DFT results

- reduced-density amorphous InGaZnO₄ (ρ = 5.24 g cm⁻³), O atom (bonded to 2 In and 1 Ga; 2.58 Å from the defect) at interstitial H (charge -1; as H on metal; nearest metals Ga at 1.6 Å, In at 2.0 Å, Ga at 2.9 Å, Ga at 3.1 Å and Ga at 3.1 Å): HSE06 on r2SCAN geometries (remark: such values missed their lab check; a learned potential made the glass; usually not the lowest form at this charge) quadrupole coupling C_Q of ¹⁷O 5.59 MHz
- hydroxylated (101) surface of α-cristobalite SiO₂, 4.9 OH nm⁻², all single silanols, reaction O-SiH2(NEt2)* + N2O → O-SiH(NEt2)(OH)* + N2 (oxidant's insertion; following O-H* + SiH2(NEt2)2 → O-SiH2(NEt2)* + HNEt2; the grafted Si is bonded to one O of the surface), 1.63 nm² cell: rev-vdW-DF2//r2SCAN+rVV10 (remark: not checked against measurements) adsorption energy before reaction (negative if bound) -0.19 eV, reaction energy (from the separated reactants to the separated products) -3.74 eV, reaction energy (from the separated reactants to the separated products, at the best site found) -3.92 eV, reaction energy (from the separated reactants to the adsorbed products, before desorption) -3.91 eV, desorption energy of the gaseous product 0.17 eV